| Crystal | Symmetry | Case | Functional | Remark | Result |
|---|---|---|---|---|---|
| magnesium vanadium oxide (MgVO3) | Cmcm, #63 | (010) slab, film thickness 20.3 Å | r²SCAN | - | specific surface energy 0.88 J m-2 |
| ZrCl2 | Fmm2 | - | DD-PBE0 | - | calculated E_gap 1.28 eV |
| gold antimonide (Au3Sb2) | - | (0001)-cut slab, roughly 8 Å in thickness, outermost Au sites occupied by Ni | PBEsol | - | avg. NN distance r_NN 2.543 Å; distance between the outermost atomic planes 5.712 Å; distance from a substituted site to the nearest host atom in the film 2.460 Å |
| Al6C3N2 | R-3m | Fe substituting for Al (next to 3 C), 1 in 24 | PBEsol+SOC | doubtful: the moment doesn't fit the electron count, so bands are partly filled on this k-mesh | total spin magnetic moment of the cell 3.882 Bohr magnetons; maximum local spin moment 2.797 Bohr magnetons; largest absolute orbital contribution to an atom's magnetic moment 0.016 Bohr magnetons |
| TlYSeTe | P-6m2, #187 | (11-20) slab, film thickness 8.4 Å | HSEsol | - | valence band maximum below the vacuum level 4.98 eV |
| Nb3Zn | Pm-3n | - | PBEsol | - | near-Fermi-level density of states (DOS, window half-width ≈ 0.4 eV) 1.249 states/eV per atom |
| SrNi2F6 | P-31m | (11-20) surface, 10.4 Å film | PBEsol+DMFT | - | largest long-lived d-shell local moment in the paramagnetic state 1.934 Bohr magnetons; largest equal-time local magnetic moment of any d shell 1.950 Bohr magnetons |
| Fe5Ge3 | Im-3m | - | rVV10 | - | calculated E_gap 0.00 eV |
| Fe-Pd compound FePd5 | Cmmm, #65 | (010) slab, film thickness 22.9 Å | PET-OMat-S (machine-learned potential) | - | specific surface energy 1.47 J m-2 |
| calcium bismuth oxide (CaBi2O6) | P-31m, #162 | - | SCAN+rVV10 | - | m_e* 0.36 m_e |
| ordered Nb2CSi0.5Sn0.5 | P-6m2, #187 | neutral Nb-on-Si antisite defect, 32-atom supercell | r²SCAN | - | avg. 1NN radial relaxation around the defect (+ outward, − inward) 0.111 Å; maximum displacement of a host atom from its unrelaxed position 0.137 Å |
| vanadium ruthenium silicide (VRu2Si) | P42/mmc, #131 | - | optB88-vdW | - | near-Fermi-level density of states (DOS, window half-width ≈ 0.4 eV) 0.770 states/eV per atom; spin polarisation near the Fermi level 17.06 %; maximum local spin moment 0.517 Bohr magnetons |
| gallium tin telluride (Ga2SnTe) | I-42d, #122 | (110) slab, film thickness 8.7 Å | PBEsol | - | EA 4.02 eV |
| iridium nickel oxide (Ir2NiO6) | P42/mnm, #136 | - | HSE06 | - | magnetization M 0.22 μB/atom |
| ZrAu2Al2 | - | (100) film, about 8 Å thick, with Ga for the outermost Al | r²SCAN | doubtful: the cells may differ in a second way, such as a distortion that only some of them made, so their differences needn't come from the stated change | work function φ 4.32 eV |
| Sr-Cu-Ga-Al compound SrCuGa2Al | I-4m2, #119 | Ge incorporated on the Ga sublattice, on 1 of 10 sublattice sites | PBEsol | - | near-Fermi-level density of states (DOS, window half-width ≈ 0.4 eV) 0.340 states/eV per atom |